- Mn2Fe5AlB2 (P4/mbm): r²SCAN principal component of the electric field gradient at the manganese site 1.44 ×10²¹ V/m², electric field gradient asymmetry η at the manganese nucleus 0.50, modulus of the manganese nuclear quadrupole coupling e²Qq/h 11.5 MHz, Mn NQR frequency ν_NQR (highest line) 3.31 MHz, principal component of the electric field gradient at the aluminum site -0.25 ×10²¹ V/m², electric field gradient asymmetry η at the aluminum nucleus 0.00
- HfRhCuSn (F-43m): r²SCAN Drude plasma frequency 1.57 eV, root mean square (RMS) electron velocity on the Fermi surface 2.49 ×10⁵ m/s, product of resistivity and mean free path 51.4 ×10⁻¹⁶ Ω m²
- C17H11ClO2 (P21): r2SCAN+rVV10 shifted to the HSE06 gap long-wavelength refractive index 1.89, electronic contribution to the dielectric constant 3.55, index of refraction at 589 nm 1.98, birefringence in the long-wavelength limit 0.285, Δn at 589 nm 0.398, Abbe coefficient 10
- TiTaS3 (P2_1/m): r²SCAN electronic DOS at the Fermi energy 0.40 per eV per atom